gaseous SiF2(OSiH3), name: difluoro(siloxo)silicon by B2GP-PLYP-D3(BJ)//ωB97X-D3(BJ) (remark: not checked against measurements) -> VIE 9.59 eV, adiabatic ionization potential 7.83 eV, vertical electron affinity (VEA) 1.25 eV, adiabatic electron affinity (AEA) 2.13 eV, vertical electron detachment energy of the anion 3.18 eV
the reaction SiClI3* → SiClI2* + I* on Ni-terminated δ-Ni2Si(100) (axes b < a < c) by harmonic transition-state theory on optB88-vdW//rev-vdW-DF2 (remark: the same calculation in rev-vdW-DF2 missed its lab check on barriers; the saddle has no imaginary mode on a rigid slab; the barrier may be too low, as DFT didn't follow the whole path; the saddle is mainly another motion than the bond's breaking) -> log10(kf/s⁻¹) at 200 °C 12.3, log10(kf/s⁻¹) at 300 °C 12.4, log10(kf/s⁻¹) at 400 °C 12.4, log10 of the fraction of gas-phase collisions with the surface that lead to reaction at 300 °C 0.0
Cl/Si(100)-(2×1) (1 ML, one Cl per dimer atom), surface Si atom (bonded to 3 Si, and to I of the adsorbate; 1.9 Å below the adsorbate-free surface's top heavy atom) beside reacted SiH2I2 (split into ClH2ISi (with Cl from the slab, with no bond to the surface) and I (on Si)), at a coverage of 0.85/nm² by HSE06 ΔSCF on r2SCAN+rVV10 geometries (remark: its lab check passed, but had no case like this; other products may be lower) -> Si 2p3/2 BE (vs. E_vac of the adsorbate-free surface, one-point calibration to experiment) 105.69 eV, binding energy offset of the silicon 2p3/2 photoemission peak from the substrate's own peak 0.62 eV
substitutional Cu at a site 5.2 Å below the Mo(111) surface by RPBE on rescaled rev-vdW-DF2 geometries (remark: the same calculation in rev-vdW-DF2 missed its lab check on pure metals; run without spin, though it may be magnetic) -> ΔE_sub (Cu from Cu(s), Mo to Mo(s)) 1.35 eV